Calculated properties

NiB [I4$_{1}$/amd]; HSE06; mean density of states in a window of roughly ±0.2 eV centred on E$_{F}$ 0.412 states/eV per atom
ordered Zn$_{0.75}$Hg$_{0.25}$S$_{0.5}$Se$_{0.5}$ [R3m]; SevenNet-0 (machine-learned potential); G$_{Hill}$ 20.58 GPa; polycrystalline Young's modulus (Hill) 55.04 GPa; elastic stiffness constant C$_{11}$ 88.11 GPa; elastic stiffness constant C$_{12}$ 41.92 GPa; elastic stiffness constant C$_{13}$ 36.50 GPa; elastic stiffness constant C$_{33}$ 101.6 GPa
Zn$_{2}$SnO$_{4}$ [Cmmm]; PBE0; calculated E$_{g}$ (direct) 3.337 eV
Ca4TeSI2 [P2/m]; LDA (VWN); calculated electronic band gap 0.0 eV
Al$_{2}$CO [R$\bar{3}$m], pressure: 6 GPa; PBEsol; average volume per atom 10 Å3/atom
Y$_{3}$Co$_{2}$Ni [P4/mmm]; r2SCAN; average volume per atom 19 Å3/atom
ScNbW$_{4}$ [F$\bar{4}$3m]; mBEEF; average volume per atom 17 Å3/atom
TiTaNi$_{2}$Al$_{4}$ [Pmm2]; HSE06 (remark: without LO-TO splitting); top zone-centre optical mode 371 cm⁻¹
Fe$_{2}$BiSbO$_{8}$ [Immm]; HSE06; calculated E$_{g}$ (direct) 2.260 eV; max. atomic spin moment m$_{s}$ 4.200 μ_B
Ga$_{2}$BAs$_{3}$ [P3m1]; PET-OMAD-S (machine-learned potential); G$_{Hill}$ 46.03 GPa; polycrystalline Young's modulus (Hill) 115.8 GPa; elastic stiffness constant C$_{11}$ 141.3 GPa; elastic stiffness constant C$_{12}$ 47.96 GPa; elastic stiffness constant C$_{13}$ 42.07 GPa; elastic stiffness constant C$_{33}$ 174.8 GPa
CaCN$_{2}$ [P6$_{3}$/mmc]; r2SCAN (remark: doubtful); average κ$_{L}$ at 300 K 17.22 W/m·K; lattice thermal conductivity perpendicular to the c axis at 300 K 18.01 W/m·K; lattice thermal conductivity in the c direction at 300 K 15.65 W/m·K; orientation-averaged phonon thermal conductivity at 300 K for isotopically pure material 17.49 W/m·K
ordered RaFe$_{2}$As$_{0.5}$P$_{1.5}$ [Amm2]; r2SCAN+rVV10; mean density of states in a window of roughly ±0.2 eV centred on E$_{F}$ 0.507 states/eV per atom
PtAu$_{2}$Hg [Cmm2]; PET-OMat-S (machine-learned potential); average volume per atom 18 Å3/atom
PrNiB$_{2}$ [Amm2]; MACE-MPA-0 (machine-learned potential) (remark: not the ground state; doubtful: it relaxed to a cell whose proportions differ from the given one's by over 8%); average volume per atom 15 Å3/atom
AgCdI3 [C2/m]; PET-OMAD-S (machine-learned potential); G$_{Hill}$ 5.44 GPa; polycrystalline Young's modulus (Hill) 14.47 GPa; highest Γ-point phonon frequency of the simulation cell 151.2 cm⁻¹; ν (Hill average) 0.329; longitudinal sound speed in the polycrystalline material 1.920 km s⁻¹; v$_{t}$ (polycrystal) 0.969 km s⁻¹
Cd$_{2}$Sc$_{3}$InO$_{8}$ [R$\bar{3}$m]; MACE-MPA-0+D3(BJ) (machine-learned potential); E$_{form}$ -2.7 eV/atom